1. a-InGaZnO₄ at a low density of 4.75 g/cm³, O atom (bonded to 2 In, 1 Ga and 1 Zn at 1.92 to 2.16 Å), pristine, quenched model 5: r²SCAN (remark: such values missed their lab check; a learned potential made the glass) C_Q (e²qQ/h) of ¹⁷O -1.75 MHz, η (EFG) 0.71